Simulation summary

[ωB97M-V//r2SCAN+rVV10] α-cristobalite SiO2(101) with 4.9 single silanols per nm², reaction O-SiMe3* + NH3 → O-H* + SiMe3(NH2) (inhibitor's displacement; following O-H* + SiMe3(NMe2) → O-SiMe3* + HNMe2; the grafted Si is bonded to one O of the surface), 1.63 nm² cell (remark: not checked against measurements): E_ads before reaction (negative = bound) = -0.65 eV, ΔE_rxn from the separated reactants to the separated products = 1.07 eV, E_rxn with the gaseous product still adsorbed, relative to the separated reactants = 0.26 eV, product desorption energy = 0.81 eV
[transition-state theory on r2SCAN+rVV10] clean Ru(0001), reaction RuO4 → RuO3* + O* at a full inhibitor layer of butanethiol (bound by BuSH → C4H9S* + ½ H2; 5.7 per nm²), 1.57 nm² cell, gas at 10 Pa (remark: not checked against measurements; each molecule is taken to wait as the bound ion; from a constrained structure, not a true saddle; the adsorbed precursor is ionized, so this holds only at about one per cell; the inhibitors move aside, over an unknown barrier; the rate leaves out the wait in a deeper state, so may be far too fast; the top may be a constrained point on the way into the layer; with estimated vibrations): log10 of the net turnover frequency in s⁻¹ at 150 °C, neglecting competing reactions = -5.0, log10 of the net turnover frequency in s⁻¹ at 250 °C, neglecting competing reactions = -2.3, log10 of the net turnover frequency in s⁻¹ at 350 °C, neglecting competing reactions = -1.7
[r2SCAN+rVV10//rev-vdW-DF2] diplatinum silicide (Pt₂Si) in I4/mmm, (110) surface plane, outer planes as cut: Si/Pt2/Si/Pt2 at depths of 0.0/1.4/2.8/4.2 Å, axes: 4.0 × 4.0 × 6.0 Å (remark: not checked against measurements): surface energy σ (at mid-range chemical potentials) = 2.2 J m-2
[DD-PBE0] fluorine substituting for oxygen in amorphous InGaZnO₄ with a low density of 5.53 g/cm³, mean over sites (remark: a learned potential made the glass; not checked against measurements): energy of the oxygen vacancy filling reaction with half a molecule of F₂ (defect charge 0 unfilled and +1 filled, Fermi level at the conduction band minimum, negative if favoured) = -3.93 eV, energy of the oxygen vacancy filling reaction with half a molecule of F₂ (defect charge +2 unfilled and +1 filled, Fermi level at the conduction band minimum, negative if favoured) = -5.13 eV
[DFT-r2SCAN] Al/Ta co-substituted HfO₂ (monoclinic, P21/c) with cation fractions of 6.25% and 6.25%, respectively, clamped to the polar phase's (001) plane at 0% biaxial strain, in its own lowest orientation, one quasi-random Hf28Al2Ta2O64 cell (remark: not checked against measurements): mean static relative permittivity at constant strain = 18.7, out-of-plane static permittivity at fixed strain, long axis along the film normal and twofold axis in plane = 15.6, average high-frequency dielectric constant ε∞ = 4.58, smallest principal value of εr^S (static) = 15.4, ε2^S (static, ε1^S ≤ ε2^S ≤ ε3^S, principal values) = 20.0, maximum principal static dielectric constant, strain-clamped = 20.6
[DFT-HSE06] H interstitial in amorphous In-Ga-O (In:Ga = 1:1), mean over 3 sites with 1 In around the site (remark: a learned potential made the glass; probably too shallow; leaves out levels buried in the valence band): occupied Kohn–Sham level of H with respect to the conduction-band bottom at charge -1 = -1.94 eV
[DFT-HSE06] zinc blende cadmium(II) sulfide, Ru_Cd, with the pure elements as reservoirs (remark: a hybrid suits this metal reservoir poorly; not checked against measurements): formation energy (EF = Eg/2) = 2.39 eV, equilibrium charge state for a mid-gap Fermi level = 1 e, ΔEf(q = +2) with the Fermi energy at the VBM = 0.61 eV, ΔEf(q = +1) with the Fermi energy at the VBM = 1.34 eV, ΔEf(q = 0) with the Fermi energy at the VBM = 2.42 eV
[PBE0-D3(BJ)//ωB97X-D3(BJ)] gas-phase dissociation MoCp(CO)(NO) → MoCp(CO) + NO (remark: not checked against measurements; a ground state's spin is unsure): bond dissociation energy at 0 K = 3.33 eV
[r2SCAN+rVV10] 5-layer stack of BN in Ab Ca Ac Ca Ac stacking, sites lettered from the bottom, anions in capitals (remark: not checked against measurements): change in average atomic-site electrostatic potential from layer 4 to layer 5 (numbered from the bottom up) = -26.4 mV, 2D electron density gained by layer 5 from layer 4 beneath it = 0.17 ×10¹² cm⁻²
[DFT-r2SCAN] V_O near the a-Al₂O₃/a-InGaZnO₄ interface, 1.6 Å into the amorphous InGaZnO4 from interface 2, total charge +2, reaction: H in the O vacancy + H on a nearby anion → the vacancy + H2 (remark: one path at one site in one model; an end point may not be fully relaxed; the reactants have a lower arrangement; the products have a lower arrangement; only H's modes are counted, with one too many at the saddle; not checked against measurements): ZPE correction to Ea,fwd with ordinary hydrogen (protium) = -0.128 eV, ΔE_ZPE‡ (forward, D) = -0.091 eV, zero-point energy correction to the reverse barrier for hydrogen = -0.040 eV, ZPE(transition state) − ZPE(final state) for deuterium = -0.028 eV, ZPE correction to ΔE_rxn with ordinary hydrogen (protium) = -0.088 eV, reaction ZPE change, products minus reactants, with D = -0.062 eV
[rev-vdW-DF2//r2SCAN+rVV10] initially bare amorphous Al2O3, after replacing 0.9 O per nm² by 2 F each, reaction O(surface) + 2 HF(g) → 2 F(surface) + H2O(g), 1.11 nm² cell (remark: not checked against measurements; a rebuilt layer, which a real surface needn't reach; one patch of a glass that a learned potential made; the slab may be too thin): ΔEr averaged over coverage from 0 to this value = -2.90 eV
[rev-vdW-DF2] supported Rh_5 cluster on a single layer of MoSe₂, unreacted with the surface (remark: the same calculation in r2SCAN+rVV10 missed its lab check; the flat form isn't level): energy of the heaped or upright form less the flat-lying form = -0.76 eV
[RPBE on r2SCAN geometries] MoSi2 in I4/mmm, Ni migration by the vacancy mechanism, on Si's site, paired with a vacancy of Si (remark: not checked against measurements; activation energies built on it missed their lab check): Em in the (001) plane = 0.29 eV, upper bound on the migration barrier for three-dimensional diffusion = 2.00 eV, maximum saddle-point energy of the dopant-moving jumps, with the lowest dopant–vacancy pair as zero = 0.15 eV
[RPBE//rev-vdW-DF2] O2 adsorbed on Ru/Si-terminated CsCl-type RuSi(110) (remark: the same calculation in rev-vdW-DF2 missed its lab check on binding energies): Gibbs free energy change on adsorption (harmonic) at 200 °C and 10 Pa = 0.44 eV, Gibbs free energy change on adsorption (harmonic) at 300 °C and 10 Pa = 0.69 eV, Gibbs free energy change on adsorption (harmonic) at 400 °C and 10 Pa = 0.93 eV
[r2SCAN-D4/SMD//B3LYP-D4] aqueous-phase scission of the yttrium–oxygen bond in YF₂(H₂O)-OY(OH)₂(H₂O) (a molecular model for Y₂O₃) by HF, 3 further explicit waters, etchant at 1 mol/L, a path on which the metal first binds the new group (remark: this method missed its lab check; the metal has fewer neighbors than in many solids, so may react far more easily than its film; the metal may hold too few waters; ωB97M-V's barriers on metals are below measured ones; forms with a further bridge, which can be much lower, were left out): Δ‡G at 25 °C (greatest increase from the reactants or any preceding local minimum) = 39.3 kJ mol⁻¹, log10 of the Eyring rate constant per bond (s⁻¹) at 25 °C and 1 M etchant = 5.9
[ωB97M-V//ωB97X-D3(BJ)] the gas-phase dissociative ionization e⁻ + ZrCl(NH2) → Zr(NH2) + Cl⁺ + 2 e⁻ (remark: not checked against measurements; a ground state's spin is unsure): thermochemical threshold Eth(0 K) = 18.12 eV
[HISS] monoclinic zirconium oxide in P2₁/c, Vac_Zr, net spin 0 μB at charge -2 and 1 μB at charge -3, in a metastable form at charge -2 (remark: one charge is never the lowest (negative U); a lower electronic state was found; one vibration describes it poorly; such barriers missed their lab check, and real ones can be far lower): height of the crossing point above the initial-state minimum in the configuration coordinate diagram, electron capture at q = -2 = 0.09 eV
[transition-state theory on r2SCAN+rVV10 (no better than guessing on published processes)] bare Ru(0001) versus AlN(0001), with NH2 on three in four of the top Al atoms and NH3 on the rest, initial uptake of tricarbonyl(trimethylenemethane)ruthenium after the inhibitor (dimethylamino)trimethylsilane (100 Pa; a layer with a one-molecule gap in each cell wherever it stays), precursor at 10 Pa (remark: this method missed its lab check on sticking probabilities; first steps on ideal surfaces, not a film's selectivity; this approach missed its lab check on selectivity; uptake on AlN may be too low; uptake on Ru(0001) may be too high): log10 of the uptake rate ratio of Ru(0001) to AlN at 150 °C = 19.8, log10 of the uptake rate ratio of Ru(0001) to AlN at 250 °C = 16.8, log10 of the uptake rate ratio of Ru(0001) to AlN at 350 °C = 14.6
[rev-vdW-DF2] reaction of adsorbed SiF with adsorbed H to form adsorbed HF and adsorbed Si on Si-terminated IrSi(011) (indexed with b < a < c) (remark: this method missed its lab check): energy barrier measured from the isolated adsorbed reactants = 1.75 eV
[DFT-HSE06] wurtzite-type AlN with zinc substituted on 33.3% and tantalum on 16.7% of the cation sites, stress-free, one quasi-random Al24Zn16Ta8N48 cell, single domain (remark: the same calculation in r2SCAN+rVV10 missed its lab check; linear only in small strains): piezoelectric coefficient d33 = 16.3 pm/V, piezoelectric coefficient d31 = -4.9 pm/V, piezoelectric coefficient d15 = -2.1 pm/V, thin-film piezoelectric coefficient d33,f along c, substrate-clamped = 11.30 pm/V
[DD-PBE0] self-trapped holes (a peroxide at charge +2) in amorphous In-Ga-Zn oxide (In:Ga:Zn = 10:1:1), on atoms within a few Å of an O site at the top of the valence band, originally bonded to In at 2.04 Å, In at 2.06 Å, In at 2.11 Å (remark: a learned potential made the glass; not checked against measurements, and a related check on crystals missed; one site in one model): charge-state transition level (+2/0) under the CBM = 1.36 eV, charge-state transition level (+2/0) referenced to the VBM = 1.36 eV
[HSE06 ΔSCF on r2SCAN geometries] elemental silicon-I, nearest-neighbor Bi_Si–Sn_Si pair, charge +1, atom: Sn with 3 Si at 2.51 Å and 1 Bi at 2.79 Å, part of the defect (remark: such values missed their lab check, which had only other elements; one k-point can split like atoms by about 0.3 eV): Sn 3d core-level binding energy shift relative to substitutional Sn on the Si site in charge state 0 = 0.53 eV
[DFT-r2SCAN] excess Cu atom in non-crystalline Sc₂O₃, charge -1, mean over cells' lowest sites (remark: this method missed its lab check; a learned potential made the glass): d_min(Cu–X), X = any neighbouring atom = 2.06 Å
[DFT-r2SCAN] ruthenium monoaluminide (RuAl) in Pm-3m, in shear on (112) along [-1-11], other stresses relaxed: elastic strain energy per atom at a shear strain of 21% = 164.9 meV atom⁻¹